DFT results

formula, system, theory, remark, C_Q(¹⁷O) [MHz]
low-density a-InGaZnO4 (ρ = 5.24 g/cm³), "O atom (bonded to 1 In and 2 Ga at 1.81 to 2.64 Å), defect-free, quenched sample 4", HSE06 on r2SCAN geometries, such values missed their lab check; a learned potential made the glass, 4.51
a-InGaZnO (In:Ga:Zn = 2:1:1), "O atom (bonded to 2 In, 1 Ga and 1 Zn; 3.82 Å from the defect) at interstitial H (charge +1; as a hydroxyl; nearest metals Zn at 2.5 Å, In at 2.6 Å, In at 2.7 Å, In at 2.9 Å and In at 3.2 Å)", HSE06 on r2SCAN geometries, such values missed their lab check; a learned potential made the glass, 3.45